Relaxed structures from a DFT study of these cases:
- an In dangling bond (backed by two P and one O) with added Cl near the interface of HfO2 on In-terminated InP(001)
- an In dangling bond (backed by two P and one O) near the interface of HfO2 on In-terminated InP(001)

They can include metastable forms and reference structures, such as a clean host or a free molecule. Learned potentials proposed many of the starting structures, and made any amorphous part.

A periodic cell (ClHHf40In48O91P40), relaxed in HSE06:
221
Lattice="11.8136 0 0 0 11.8136 0 -0.8021 0.7051 27.9106" pbc="T T T"
O 1.316 1.626 0.244
In 9.137 5.617 0.173
In 11.735 8.793 0.245
In 5.398 9.401 0.278
In 8.621 0.342 0.572
In 11.63 3.221 0.807
In 2.739 0.165 1.155
P 7.179 4.503 1.519
P 4.113 7.619 1.602
P 1.411 4.901 1.731
P 10.089 7.488 1.669
P 4.331 1.931 1.886
P 7.042 10.629 1.861
P 1.081 10.36 1.996
P 10.094 1.706 2.11
In 5.686 6.092 2.987
In 8.558 9.005 3.152
In 8.487 3.223 3.344
In 2.694 3.357 3.278
In 11.601 6.117 3.255
In 2.727 8.938 3.322
In 5.661 0.289 3.39
In 11.546 0.142 3.473
P 7.083 7.53 4.622
P 1.279 1.724 4.728
P 4.255 4.75 4.701
P 10.058 4.673 4.734
P 4.145 10.542 4.746
P 1.203 7.565 4.806
P 9.993 10.441 4.756
P 7.118 1.724 4.864
In 2.679 0.212 6.235
In 8.594 0.162 6.244
In 11.53 3.146 6.186
In 5.608 3.23 6.241
In 2.723 6.115 6.229
In 8.557 6.122 6.195
In 5.645 9.024 6.162
In 11.528 9.049 6.245
P 1.193 4.638 7.647
P 10.088 1.639 7.688
P 4.141 1.72 7.681
P 7.1 4.661 7.722
P 4.164 7.605 7.707
P 10.041 7.57 7.682
P 7.117 10.477 7.672
P 1.181 10.554 7.699
In 8.586 3.124 9.131
In 2.638 3.183 9.145
In 11.529 6.101 9.142
In 5.633 12.004 9.069
In 5.606 6.117 9.209
In 8.593 9.023 9.188
In 2.64 9.058 9.172
In 11.527 11.985 9.228
P 7.104 1.614 10.575
P 1.18 1.727 10.638
P 10.06 4.604 10.587
P 4.154 10.573 10.557
P 4.045 4.678 10.661
P 1.145 7.587 10.651
P 7.123 7.557 10.667
P 10.101 10.427 10.702
In 5.551 3.095 11.952
In 5.611 9.096 12.022
In 2.694 12.055 12.02
In -0.235 3.258 12.129
In 8.594 6.014 12.113
In 8.56 11.909 12.058
In 2.533 6.135 12.215
In -0.315 8.915 12.312
P 10.017 1.687 13.419
P 7 4.52 13.431
P 4.121 7.718 13.523
P 1.324 10.553 13.501
P 4.176 1.662 13.574
P 7.057 10.494 13.574
P 10 7.333 13.743
P 0.978 4.78 13.766
In 2.85 3.442 14.745
In 11.363 11.866 14.698
In 8.32 2.891 14.832
In 5.616 6.128 14.781
In 8.414 8.886 14.999
In 2.989 9.399 15.064
In 5.774 12.112 15.055
O 10.196 10.184 15.165
O 3.993 5.081 15.605
In 11.001 6.011 15.796
O 7.203 1.512 15.919
O 9.477 4.308 15.877
O 7.073 7.163 15.878
O 4.469 10.656 16.006
H 2.161 8.907 16.483
O -0.41 7.938 16.74
O 2.515 3.076 16.789
O -0.205 11.834 16.752
Hf 10.716 9.871 17.05
O 0.938 5.646 17.135
O 8.605 9.052 17.14
Hf 3.102 5.108 17.433
O 5.048 1.162 17.624
O 6.981 3.618 17.719
Hf 8.913 4.083 17.779
O 6.801 11.249 17.783
O 9.089 2.045 17.91
O 10.249 5.745 17.906
O 2.981 7.106 17.864
Hf 7.166 7.411 17.861
O -0.062 2.819 17.961
Hf 4.823 10.863 17.954
Hf 7.083 1.524 18.16
Hf 0.964 7.552 18.233
O 5.788 8.816 18.232
Hf 3.381 2.022 18.25
O 0.607 9.55 18.32
O 9.74 11.132 18.302
Hf 10.906 1.08 18.386
O 4.377 3.867 18.357
O 5.468 6.33 18.407
O 2.921 11.791 18.425
Hf 0.053 4.546 18.805
O 7.838 5.605 18.915
Hf 8.09 10.187 19.02
O 2.023 4.828 19.208
Hf 5.974 4.56 19.446
Hf 4.232 7.685 19.429
O 8.489 7.978 19.377
O 3.976 9.788 19.542
O 9.908 4.15 19.597
O 0.431 11.888 19.613
Hf 1.863 10.442 19.684
O 6.282 2.581 19.865
O -0.23 6.85 19.866
O 7.696 12.27 19.901
Hf 9.497 6.325 19.994
O 2.125 8.193 19.951
O 3.062 2.471 20.166
O 10.381 1.488 20.515
O 4.112 5.616 20.526
O 6.784 9.794 20.601
O 9.478 10.139 20.587
O 4.98 12.114 20.691
O 0.285 4.059 20.794
Hf 2.292 4.292 21.172
O 0.528 9.893 21.344
Hf 10.934 11.461 21.253
Hf 6.735 1.38 21.42
O 4.834 8.003 21.384
Hf 10.216 3.287 21.471
O 6.469 5.006 21.475
Hf 4.985 10.228 21.468
O 2.817 11.083 21.515
O 9.28 5.215 21.71
Hf 0.98 7.797 21.723
Hf 3.35 1.251 21.774
O 8.219 2.741 22.06
Hf 8.196 9.87 22.112
O 1.946 2.672 22.326
Hf 4.984 6.138 22.328
O 1.801 5.977 22.366
O 8.191 7.952 22.499
O 4.973 2.079 22.554
O 6.667 11.335 22.584
O 0.415 12.263 22.618
O 9.692 11.143 22.84
O -0.47 7.717 22.949
O 2.268 8.76 22.989
O 3.878 4.529 23.094
Hf 7.835 4.621 23.142
O -0.667 3.366 23.269
Hf 1.591 10.679 23.277
O 4.622 10.172 23.458
O 2.713 0.764 23.776
O 6.501 6.071 23.838
Hf 0.715 2.046 23.92
O 4.013 6.807 24.113
O 8.037 9.816 24.221
O 6.492 3.312 24.284
O 9.069 5.931 24.295
O -0.09 10.024 24.333
Hf 4.555 3.002 24.401
Hf 2.196 5.674 24.403
Hf 8.037 7.737 24.488
O 8.904 3.452 24.646
O 2.095 3.595 24.685
Hf 6.266 10.842 24.679
O 10.832 0.883 24.78
O 0.155 5.889 24.821
O 5.992 8.461 24.807
Hf 3.709 8.809 24.803
Hf 9.826 10.793 24.834
Hf -0.124 8.044 24.91
O 7.965 12.145 24.906
O 5.235 0.897 25
O 2.412 10.371 25.124
Hf 10.395 4.678 25.197
O 1.946 7.59 25.268
O 9.79 8.539 25.386
Hf 7.704 2.142 25.514
Hf 5.484 6.541 25.691
Hf 3.377 12.08 25.782
O 1.388 1.216 25.934
O -0.168 3.207 25.915
O 4.918 4.619 25.953
O 4.733 10.4 26.098
O 3.662 2.396 26.383
O 7.343 6.804 26.377
O 4.142 7.71 26.632
Hf -0.671 1.191 26.669
Hf 1.799 3.265 26.663
O 2.192 5.218 26.714
O 10.627 11.068 26.829
O 9.224 1.768 26.965
O 0.246 8.189 27.083
Cl 7.649 10.344 27.142
O 9.813 5.045 27.182
O 6.645 2.314 27.263
In 2.068 7.184 27.488
In 5.055 3.528 27.802
O 3.175 11.648 27.78
